| compound | system | method | remark | estimated asymptotic outward kinetic energy of HfCl₄ for an initial recoil energy of 6.744 eV [eV] |
|---|---|---|---|---|
| initially bare amorphous HfO₂, then with 7.5 HCl per nm² added | recoil ejection of HfCl4 from the surface, HfCl₄ with its shared ligands kicked outward normal to the surface, its Hf bonded to 2 surface Cl atoms and its Cl atoms making 2 bonds to surface Hf, Hf 2.09 Å under the uppermost atom, 1.19 nm², 0 K | r2SCAN molecular dynamics | not checked against measurements; a learned potential made the glass | 2.94 |